the aqueous cleavage of the Si-Si bond of Si(OH)3-SiH3 (a cluster model of silicon) by water (helped by ethylenediamine), 3 further explicit waters, etchant at 1 mol/L, associative path by r2SCAN-D4/SMD//B3LYP-D4 (remark: this method missed its lab check) → G_rel of the reactant complex (RC) at 25 °C, with the infinitely separated reactants set to zero -12.4 kJ/mol, Gibbs free energy of the first transition state (Si-O bond formation and 2 H transfers) relative to the separated reactants at 25 °C 38.0 kJ/mol, Gibbs free energy of the first intermediate (adduct) relative to the separated reactants at 25 °C 29.1 kJ/mol, free energy of the Si–Si cleavage transition state TS2 at 25 °C relative to the reactants at infinite separation 36.3 kJ/mol, ΔG of the second intermediate vs. separated reactants (bond broken, new group bound to the center, 25 °C) -10.0 kJ/mol, G_rel of intermediate 3 (bond cleaved, new substituent on the central atom, 25 °C, zero at isolated reactants) -6.5 kJ/mol
aqueous cleavage of the Si-Si bond of Si(OH)-Si at a corner of a ten-atom cage cut from silicon and capped with H, as on a (111) face (a cluster model of silicon) by F⁻, associative attack at 1 molar etchant, with 3 more water molecules included explicitly by PBE0-D3(BJ)/SMD//B3LYP-D4 (remark: this method missed its lab check) → G_rel of the reactant complex (RC) at 25 °C, with the infinitely separated reactants set to zero 15.9 kJ/mol, activation free energy from the separated reactants to the first transition state (Si–F bond formation) at 25 °C 50.1 kJ/mol, Gibbs free energy of the first intermediate (adduct) relative to the separated reactants at 25 °C 40.1 kJ/mol, ΔG of the second intermediate vs. separated reactants (bond broken, new group bound to the center, 25 °C) 58.4 kJ/mol, ΔG(TS3, H transfer) vs. separated reactants at 25 °C 70.0 kJ/mol, product-complex free energy at 25 °C, referenced to the free reactants -23.6 kJ/mol